Computed values

| Compound | Case | Theory | Remark | Result |
|---|---|---|---|---|
| an isolated pair of neutral Pd and Sn atoms | lowest electronic state found | scalar-relativistic r2SCAN | - | energy of the HOMO with the atoms 0.8 Å apart -5.34 eV; energy of the HOMO with the atoms 0.9 Å apart -5.23 eV; energy of the HOMO with the atoms 1 Å apart -5.36 eV; energy of the HOMO with the atoms 1.1 Å apart -5.14 eV; energy of the HOMO with the atoms 1.2 Å apart -5.00 eV; energy of the HOMO with the atoms 1.3 Å apart -4.39 eV |
| two-atom system of uncharged Cu and Ag in free space | minimum-energy electronic state among those found | scalar-relativistic r2SCAN | - | energy of the HOMO with the atoms 0.7 Å apart -5.10 eV; energy of the HOMO with the atoms 0.8 Å apart -5.02 eV; energy of the HOMO with the atoms 0.9 Å apart -4.79 eV; energy of the HOMO with the atoms 1 Å apart -4.51 eV; energy of the HOMO with the atoms 1.1 Å apart -4.39 eV; energy of the HOMO with the atoms 1.2 Å apart -4.16 eV |
| two-atom system of uncharged Sr and Zr in free space | minimum-energy electronic state among those found | scalar-relativistic r2SCAN | - | energy of the HOMO with the atoms 2.2 Å apart -3.18 eV; energy of the HOMO with the atoms 2.4 Å apart -3.26 eV; energy of the HOMO with the atoms 2.6 Å apart -3.19 eV |
| two-atom system of uncharged Zn and Lu in free space | minimum-energy electronic state among those found | scalar-relativistic r2SCAN | - | energy of the HOMO with the atoms 0.35 Å apart -5.49 eV; energy of the HOMO with the atoms 0.4 Å apart -6.63 eV; energy of the HOMO with the atoms 0.45 Å apart -6.68 eV; energy of the HOMO with the atoms 0.5 Å apart -5.33 eV; energy of the HOMO with the atoms 0.6 Å apart -4.81 eV; energy of the HOMO with the atoms 0.7 Å apart -3.78 eV |
| two-atom system of uncharged O and Fe in free space | minimum-energy electronic state among those found | scalar-relativistic r2SCAN | - | energy of the HOMO with the atoms 0.9 Å apart -4.10 eV; energy of the HOMO with the atoms 1 Å apart -4.40 eV; energy of the HOMO with the atoms 1.1 Å apart -4.65 eV; energy of the HOMO with the atoms 1.2 Å apart -4.95 eV; energy of the HOMO with the atoms 1.3 Å apart -4.96 eV; energy of the HOMO with the atoms 1.4 Å apart -4.88 eV |
| two-atom system of uncharged Ne and Hf in free space | minimum-energy electronic state among those found | scalar-relativistic r2SCAN | - | energy of the HOMO with the atoms 0.25 Å apart -3.80 eV; energy of the HOMO with the atoms 0.3 Å apart -4.40 eV; energy of the HOMO with the atoms 0.35 Å apart -5.53 eV; energy of the HOMO with the atoms 0.4 Å apart -5.94 eV; energy of the HOMO with the atoms 0.45 Å apart -5.10 eV; energy of the HOMO with the atoms 0.5 Å apart -4.32 eV |
| two-atom system of uncharged Pd and Ta in free space | minimum-energy electronic state among those found | scalar-relativistic r2SCAN | - | energy of the HOMO with the atoms 0.4 Å apart -4.02 eV; energy of the HOMO with the atoms 0.45 Å apart -4.22 eV; energy of the HOMO with the atoms 0.5 Å apart -3.88 eV; energy of the HOMO with the atoms 0.6 Å apart -3.13 eV; energy of the HOMO with the atoms 0.7 Å apart -4.23 eV; energy of the HOMO with the atoms 0.8 Å apart -4.17 eV |
| two-atom system of uncharged O and Ni in free space | minimum-energy electronic state among those found | scalar-relativistic r2SCAN | - | energy of the HOMO with the atoms 0.125 Å apart -7.99 eV; energy of the HOMO with the atoms 0.15 Å apart -7.27 eV; energy of the HOMO with the atoms 0.2 Å apart -6.67 eV; energy of the HOMO with the atoms 0.25 Å apart -6.78 eV; energy of the HOMO with the atoms 0.3 Å apart -7.02 eV; energy of the HOMO with the atoms 0.35 Å apart -7.21 eV |
| two-atom system of uncharged Sb and Os in free space | minimum-energy electronic state among those found | scalar-relativistic r2SCAN | - | energy of the HOMO with the atoms 1.5 Å apart -4.70 eV; energy of the HOMO with the atoms 1.6 Å apart -5.11 eV; energy of the HOMO with the atoms 1.8 Å apart -4.97 eV; energy of the HOMO with the atoms 2 Å apart -4.73 eV; energy of the HOMO with the atoms 2.2 Å apart -4.60 eV |
| two-atom system of uncharged Cr and Zr in free space | minimum-energy electronic state among those found | scalar-relativistic r2SCAN | - | energy of the HOMO with the atoms 1.2 Å apart -3.14 eV; energy of the HOMO with the atoms 1.3 Å apart -2.60 eV; energy of the HOMO with the atoms 1.4 Å apart -2.27 eV; energy of the HOMO with the atoms 1.5 Å apart -3.26 eV; energy of the HOMO with the atoms 1.6 Å apart -3.39 eV; energy of the HOMO with the atoms 1.8 Å apart -3.62 eV |
| two-atom system of uncharged As and Zr in free space | minimum-energy electronic state among those found | scalar-relativistic r2SCAN | - | energy of the HOMO with the atoms 2.2 Å apart -4.51 eV |
| two-atom system of uncharged Br and Mo in free space | minimum-energy electronic state among those found | scalar-relativistic r2SCAN | - | energy of the HOMO with the atoms 2.2 Å apart -4.87 eV |
| two-atom system of uncharged Si and S in free space | minimum-energy electronic state among those found | scalar-relativistic r2SCAN | - | energy of the HOMO with the atoms 0.4 Å apart -6.44 eV; energy of the HOMO with the atoms 0.45 Å apart -5.80 eV; energy of the HOMO with the atoms 0.5 Å apart -5.03 eV; energy of the HOMO with the atoms 0.6 Å apart -4.82 eV; energy of the HOMO with the atoms 0.7 Å apart -4.26 eV; energy of the HOMO with the atoms 0.8 Å apart -3.89 eV |
| two-atom system of uncharged S and Pb in free space | minimum-energy electronic state among those found | scalar-relativistic r2SCAN | - | energy of the HOMO with the atoms 0.3 Å apart -3.83 eV; energy of the HOMO with the atoms 0.35 Å apart -2.08 eV; energy of the HOMO with the atoms 0.4 Å apart -1.76 eV; energy of the HOMO with the atoms 0.45 Å apart -2.40 eV; energy of the HOMO with the atoms 0.5 Å apart -2.53 eV; energy of the HOMO with the atoms 0.6 Å apart -2.72 eV |
| two-atom system of uncharged H and O in free space | minimum-energy electronic state among those found | scalar-relativistic r2SCAN | - | energy of the HOMO with the atoms 0.6 Å apart -8.33 eV; energy of the HOMO with the atoms 0.7 Å apart -8.15 eV; energy of the HOMO with the atoms 0.8 Å apart -7.98 eV |
| an isolated pair of neutral Y and Rh atoms | lowest electronic state found | scalar-relativistic r2SCAN | - | energy of the HOMO with the atoms 0.7 Å apart -2.43 eV; energy of the HOMO with the atoms 0.8 Å apart -3.08 eV; energy of the HOMO with the atoms 0.9 Å apart -3.36 eV; energy of the HOMO with the atoms 1 Å apart -3.42 eV; energy of the HOMO with the atoms 1.1 Å apart -3.39 eV; energy of the HOMO with the atoms 1.2 Å apart -3.37 eV |
| an isolated pair of neutral P and Sc atoms | lowest electronic state found | scalar-relativistic r2SCAN | - | energy of the HOMO with the atoms 1 Å apart -3.15 eV; energy of the HOMO with the atoms 1.1 Å apart -3.00 eV; energy of the HOMO with the atoms 1.2 Å apart -2.60 eV; energy of the HOMO with the atoms 1.3 Å apart -3.08 eV; energy of the HOMO with the atoms 1.4 Å apart -3.54 eV; energy of the HOMO with the atoms 1.5 Å apart -3.67 eV |
| two-atom system of uncharged B and Fe in free space | minimum-energy electronic state among those found | scalar-relativistic r2SCAN | - | energy of the HOMO with the atoms 0.1 Å apart -3.50 eV; energy of the HOMO with the atoms 0.125 Å apart -3.33 eV; energy of the HOMO with the atoms 0.15 Å apart -3.23 eV; energy of the HOMO with the atoms 0.2 Å apart -3.12 eV; energy of the HOMO with the atoms 0.25 Å apart -3.07 eV; energy of the HOMO with the atoms 0.3 Å apart -3.03 eV |
| two-atom system of uncharged Mg and Sb in free space | minimum-energy electronic state among those found | scalar-relativistic r2SCAN | the basis may hold a barely bound electron too tightly | energy of the HOMO with the atoms 0.4 Å apart 0.12 eV |
| two-atom system of uncharged Xe and Pt in free space | minimum-energy electronic state among those found | scalar-relativistic r2SCAN | - | energy of the HOMO with the atoms 0.9 Å apart -2.16 eV; energy of the HOMO with the atoms 1 Å apart -2.77 eV; energy of the HOMO with the atoms 1.1 Å apart -4.43 eV; energy of the HOMO with the atoms 1.2 Å apart -6.14 eV; energy of the HOMO with the atoms 1.3 Å apart -6.28 eV; energy of the HOMO with the atoms 1.4 Å apart -6.04 eV |
| two-atom system of uncharged Ca and Sb in free space | minimum-energy electronic state among those found | scalar-relativistic r2SCAN | - | energy of the HOMO with the atoms 1.2 Å apart -3.09 eV; energy of the HOMO with the atoms 1.3 Å apart -3.52 eV; energy of the HOMO with the atoms 1.4 Å apart -3.51 eV; energy of the HOMO with the atoms 1.5 Å apart -3.52 eV; energy of the HOMO with the atoms 1.6 Å apart -3.55 eV; energy of the HOMO with the atoms 1.8 Å apart -3.70 eV |
| two-atom system of uncharged Rb and Y in free space | minimum-energy electronic state among those found | scalar-relativistic r2SCAN | - | energy of the HOMO with the atoms 0.3 Å apart -3.99 eV; energy of the HOMO with the atoms 0.35 Å apart -6.16 eV; energy of the HOMO with the atoms 0.4 Å apart -5.71 eV; energy of the HOMO with the atoms 0.45 Å apart -5.21 eV; energy of the HOMO with the atoms 0.5 Å apart -3.95 eV; energy of the HOMO with the atoms 0.6 Å apart -3.56 eV |
| two-atom system of uncharged Ar and Xe in free space | minimum-energy electronic state among those found | scalar-relativistic r2SCAN | - | energy of the HOMO with the atoms 3.25 Å apart -8.31 eV; energy of the HOMO with the atoms 3.5 Å apart -8.45 eV; energy of the HOMO with the atoms 3.75 Å apart -8.53 eV |
| isolated Re⁰–Re⁰ atom pair | minimum-energy electronic state among those found | scalar-relativistic r2SCAN | - | energy of the HOMO with the atoms 1.6 Å apart -3.81 eV; energy of the HOMO with the atoms 1.8 Å apart -4.15 eV; energy of the HOMO with the atoms 2 Å apart -4.34 eV |